Compound	Space group	Theory	Result
ZnMg2Cl6	P-31m, #162	r²SCAN	atomic volume 22.9 Å^3/atom
surface of H3C–Si–CH2–Si–OH dimer units	-	r²SCAN ΔSCF with a full core hole	ΔBE(O 1s) 0.10 eV; left-atom Si 2p core level shift 0.70 eV